DFT results

Ba2LaTaO6 (space group C2/m) | r2SCAN shifted to the HSE06 gap | long-wavelength index of refraction 2.02 | electronic dielectric constant 4.06 | real refractive index (589 nm) 2.06 | double refraction at long wavelengths 0.019 | birefringence at 589 nm 0.021 | reciprocal dispersive power 36
La3BiO4Br4 (space group Pmm2) | r2SCAN shifted to the HSE06 gap + spin-orbit coupling | long-wavelength index of refraction 2.16 | electronic dielectric constant 4.67 | real refractive index (589 nm) 2.23 | double refraction at long wavelengths 0.082 | birefringence at 589 nm 0.090 | reciprocal dispersive power 24
CeZr7O16 (space group P1) | r2SCAN shifted to the HSE06 gap | long-wavelength index of refraction 2.11 | electronic dielectric constant 4.47 | real refractive index (589 nm) 2.16 | double refraction at long wavelengths 0.075 | birefringence at 589 nm 0.081 | reciprocal dispersive power 33
Pb3Pa2Se8 (space group C2/m) | r2SCAN+rVV10 shifted to the HSE06 gap | long-wavelength index of refraction 2.91 | electronic dielectric constant 8.45 | real refractive index (589 nm) 3.45 | double refraction at long wavelengths 0.516 | birefringence at 589 nm 0.914 | photon energy at which the direct absorption coefficient reaches 1 μm⁻¹ 2.01 eV
Pb3TeO4I2 (space group Amm2) | r2SCAN shifted to the HSE06 gap | long-wavelength index of refraction 2.44 | electronic dielectric constant 5.97 | real refractive index (589 nm) 2.60 | double refraction at long wavelengths 0.133 | birefringence at 589 nm 0.164 | reciprocal dispersive power 12
LiBe2AlTe4 (space group I-42m) | r2SCAN shifted to the HSE06 gap + spin-orbit coupling | long-wavelength index of refraction 2.55 | electronic dielectric constant 6.48 | real refractive index (589 nm) 2.72 | double refraction at long wavelengths 0.022 | birefringence at 589 nm 0.028 | photon energy at which the direct absorption coefficient reaches 1 μm⁻¹ 3.32 eV
Tm2S2ICl (space group Pmm2) | r2SCAN+rVV10 shifted to the HSE06 gap | long-wavelength index of refraction 2.15 | electronic dielectric constant 4.61 | real refractive index (589 nm) 2.24 | double refraction at long wavelengths 0.083 | birefringence at 589 nm 0.106 | reciprocal dispersive power 17
C8H5NiS3Se2 (space group P21) | r2SCAN+rVV10 shifted to the HSE06 gap | long-wavelength index of refraction 2.37 | electronic dielectric constant 5.63 | real refractive index (589 nm) 3.43 | double refraction at long wavelengths 0.956 | birefringence at 589 nm 2.932 | photon energy at which the direct absorption coefficient reaches 1 μm⁻¹ 1.45 eV